Formula & Symmetry & expt. & Method & Remark & Energy of formation [eV per atom] \\
\hline
Pd9Cd2In & P-3m1 & - & optPBE-vdW & - & -0.3 \\
Pd$_{2}$SrZn & R$\bar{3}$m, #166 & - & r2SCAN+SOC & - & -0.6 \\
AlN$_{2}$Nb & I4$_{1}$/amd, #141 & - & PBEsol & - & -1.1 \\
Ba$_{2}$CaO$_{6}$W & C2/m, #12 & - & r2SCAN & - & -3.1 \\
Br$_{3}$La & Cmcm, #63 & Br3La (P63/m): formation enthalpy -208 kcal/mol (298 K) & SevenNet-l3i5+D3(BJ) (machine-learned potential) & - & -2.3 \\
F$_{6}$GaLa & R$\bar{3}$, #148 & - & SevenNet-l3i5 (machine-learned potential) & doubtful & -3.4 \\
As$_{2}$In$_{5}$N$_{2}$Sb & R3m, #160 & - & r2SCAN+SOC & doubtful: it includes the strain energy of another functional's geometry & 0.0 \\
NbNi2 & Immm & - & r2SCAN+rVV10 & - & -0.2 \\
Ag$_{2}$MgSc$_{3}$ & P4/mmm, #123 & - & r2SCAN & - & -0.2 \\
CaPPd & P6$_{3}$/mmc, #194 & - & PBEsol & - & -1.1 \\
InNi$_{2}$Sn & P6$_{3}$/mmc, #194 & - & BEEF-vdW & - & -0.1 \\
Br$_{4}$FeLi & I$\bar{4}$, #82 & - & PBEsol & - & -0.9 \\
Co$_{2}$Sn$_{3}$ & P$\bar{3}$m1, #164 & - & AM05 & - & -0.1 \\
Mg3NBi & Pm-3m & - & r2SCAN+SOC & - & -0.6 \\
SSe$_{3}$SnW & P3m1, #156 & - & rVV10 & - & -0.2 \\
MgSe$_{6}$Zn$_{5}$ & P3m1, #156 & - & PBEsol & - & -0.7 \\
BaCaTe2 & P4/mmm & - & PBEsol & - & -1.6 \\
NbZr2TiN4 & Pmm2 & - & r2SCAN & - & -1.7 \\
Ag$_{3}$Mg$_{4}$RbSb$_{4}$ & I4mm, #107 & - & PET-OMAD-S (machine-learned potential) & - & -0.2 \\
L12 NbCo3 & Pm-3m & NbCo3 (phase not stated): formation enthalpy -14.1 kcal/mol (298 K) & WC & - & -0.2 \\
Ag$_{4}$Sb$_{2}$Sr & R$\bar{3}$m, #166 & - & r2SCAN+SOC & - & -0.4 \\
HfO$_{8}$PbSi$_{2}$ & I$\bar{4}$m2, #119 & - & r2SCAN & - & -2.7 \\
ordered Sc$_{0.875}$Al$_{0.125}$N & Cmmm, #65 & - & PBEsol & - & -1.9 \\
ordered In$_{0.75}$Ga$_{0.25}$P$_{0.5}$Sb$_{0.5}$ & Cm, #8 & - & MACE-MPA-0 (machine-learned potential) & - & -0.2 \\